Compound; Space group; System; Method; Work function φ [eV]
Ba2PdSr3 (010); Immm; film 11.9 angstroms in thickness; r2SCAN+rVV10; 2.52